Hf3Cu6Ga5 (C2/m), neutral gallium vacancy defect (8-fold site), supercell size: 28 atoms by r2SCAN meta-GGA -> near-Fermi-level density of states (DOS, window half-width ≈ 0.4 eV) 0.400 states/eV per atom
TaFe4In (F-43m), neutral indium vacancy defect, relative to the pure elements, supercell of 24 atoms by HSE06 hybrid DFT (remark: doubtful: it includes the strain energy of another functional's geometry) -> E_form 3.14 eV
TaSn2S2Se4 (C2/m), ultrathin sheet, 1L nanosheet by HSE06+D3(BJ) -> calculated energy band gap 0.00 eV
Co3PtNi2, thin (100)-oriented layer, slab thickness of about 11 Å, surface indexed in the ordered cell by DFT (PBEsol) -> magnetization M 1.17 μ_B/atom
BaHfS3 (barium hafnium sulfide) (R-3c) by PET-MAD-S 1.6 (machine-learned potential) -> formation enthalpy -2.18 eV/atom
θ-CuGa2, silicon atom occupying a gallium lattice site, 25% Si substitution by SCAN -> near-Fermi-level density of states (DOS, window half-width ≈ 0.4 eV) 0.236 states/eV per atom
CaAl2O4 (monocalcium aluminate) (P21/m), platinum atom occupying an aluminum lattice site (site 2 of 2), 6.25% Pt substitution by r2SCAN meta-GGA -> total spin moment per cell 1 μB, largest atomic spin magnetic moment 0.543 μB
Rh2Zn (I4/mmm), (001) surface, 21.9 Å thick film by LDA+SOC -> near-Fermi-level density of states (DOS, window half-width ≈ 0.2 eV) 1.483 states/eV per atom
famatinite-type In3GaAs4 (I-42m), neutral indium on the gallium site, relative to the pure elements, supercell of 32 atoms by DFT-LDA (remark: doubtful: it includes the strain energy of another functional's geometry) -> E_form 0.11 eV
TaTiCo4Al10 (C2/m) by EAM (force field) -> volume 15.1 A^3/atom
ScCo6Ge6 (P6/mmm), (10-11) surface, 11.3 Å thick film by HSE06 hybrid DFT -> WF 4.96 eV
WN (tungsten mononitride) (Pm-3m), neutral hydrogen interstitial defect, 48-atom simulation cell, N-rich chemical potentials by OFR2 (remark: doubtful: it includes the strain energy of another functional's geometry) -> E_form 0.59 eV
WTe2 (P-6m2), sheet, 3 layers by rev-vdW-DF2 -> cleavage energy 0.37 J/m²
Ga7Te10 (R32) by HSE06 hybrid DFT -> calculated widest band gap in the vicinity of the Fermi level 1.546 eV, calculated highest occupied to lowest unoccupied eigenvalue gap 1.546 eV
CsRb2OsO4 (I-4m2), rhodium atom occupying an osmium lattice site, 1 in every 4 substituted by DFT (PBEsol) -> near-Fermi-level density of states (DOS, window half-width ≈ 0.4 eV) 0.484 states/eV per atom, electron spin polarization in an energy window around EF 21.41 %, total spin moment per cell 4.987 μB, largest atomic spin magnetic moment 1.328 μB
Ag2AuVSe4 (P-42m) by r2SCAN meta-GGA (remark: doubtful) -> electron band mass 3.91 m₀